Compound, Symmetry, System, Theory, Remark, Result
Ruddlesden–Popper Sr3Ti2O7, -, "Mg-on-Ti substitution, sublattice concentration 1/8", r2SCAN+D3(BJ), -, total spin magnetic moment of the cell 2 Bohr magnetons; largest local spin magnetic moment μ_spin 0.363 Bohr magnetons
powellite (calcium molybdate), -, "Zr-on-Ca substitution, sublattice concentration 1/4", MS0, -, total spin magnetic moment of the cell 2 Bohr magnetons; largest local spin magnetic moment μ_spin 0.706 Bohr magnetons
CrHg5O6, C2/c, "Ag substituting for Hg (site 1 of 3), 1 in 10", PBEsol+SOC, -, total spin magnetic moment of the cell 0.994 Bohr magnetons; largest local spin magnetic moment μ_spin 0.375 Bohr magnetons; maximum on-site orbital magnetic moment (absolute value) 0.042 Bohr magnetons
Cd6Zn2S2AsSe5, Pm, near pair, GAM, doubtful, total spin magnetic moment of the cell 0.222 Bohr magnetons; largest local spin magnetic moment μ_spin 0.040 Bohr magnetons
BaFeTeO6, P312, "neutral Te interstitial, 27 atoms per supercell", SCAN+rVV10, -, total spin magnetic moment of the cell 14 Bohr magnetons; largest local spin magnetic moment μ_spin 4.053 Bohr magnetons
Tl3FeCl5, Fmmm, "neutral Tl vacancy (14-fold site), 36 atoms per supercell", DFT (PBEsol), -, total spin magnetic moment of the cell 17 Bohr magnetons; largest local spin magnetic moment μ_spin 3.401 Bohr magnetons
Ga4Al2N5P, Cm, "neutral N vacancy (site 3 of 5), 36 atoms per supercell", DFT (r2SCAN), -, total spin magnetic moment of the cell 1 Bohr magnetons; largest local spin magnetic moment μ_spin 0.053 Bohr magnetons
Na5H4F, R-3m, "neutral Na interstitial, 30 atoms per supercell", PBEsol+D3(BJ), doubtful, total spin magnetic moment of the cell 0.125 Bohr magnetons; largest local spin magnetic moment μ_spin 0.009 Bohr magnetons
Cu3InO6, C2/m, "Au substituting for Cu (4-fold site), 1 in 9", DFT (PBEsol), doubtful: two programs disagree under PBEsol, total spin magnetic moment of the cell 1.652 Bohr magnetons
Ba3Ti2MnO9, P-3m1, "neutral O interstitial, 45 atoms per supercell", DFT (r2SCAN), -, total spin magnetic moment of the cell 9 Bohr magnetons; largest local spin magnetic moment μ_spin 2.593 Bohr magnetons
SrBi2O6, P-31m, "Ru-on-Bi substitution, sublattice concentration 1/6", PBEsol+SOC, -, total spin magnetic moment of the cell 2.986 Bohr magnetons; largest local spin magnetic moment μ_spin 1.699 Bohr magnetons; maximum on-site orbital magnetic moment (absolute value) 0.030 Bohr magnetons
CaF2, Fm-3m, "Cr substituting for Ca, 1 in 8", mBEEF, -, total spin magnetic moment of the cell 4 Bohr magnetons; largest local spin magnetic moment μ_spin 3.799 Bohr magnetons
Sr2IrNiO6, I4/m, "Lu-on-Sr substitution, sublattice concentration 1/8", r2SCAN+rVV10, -, total spin magnetic moment of the cell 19 Bohr magnetons; largest local spin magnetic moment μ_spin 1.747 Bohr magnetons
In4Al3As4Sb3, Cm, "neutral antisite Al on the As sublattice (site 2 of 4), 42 atoms per supercell", DFT (r2SCAN), "doubtful: the moment doesn't fit the electron count, so bands are partly filled on this k-mesh", total spin magnetic moment of the cell 1.111 Bohr magnetons; largest local spin magnetic moment μ_spin 0.134 Bohr magnetons
PbGe2Br6, R-3m, "neutral Li interstitial, 36 atoms per supercell", r2SCANh, doubtful, total spin magnetic moment of the cell 0.500 Bohr magnetons; largest local spin magnetic moment μ_spin 0.059 Bohr magnetons
beta-manganese tetraborate, -, "Si-on-B substitution (site 1 of 2), sublattice concentration 1/16", DFT (PBEsol), -, total spin magnetic moment of the cell 19 Bohr magnetons; largest local spin magnetic moment μ_spin 4.296 Bohr magnetons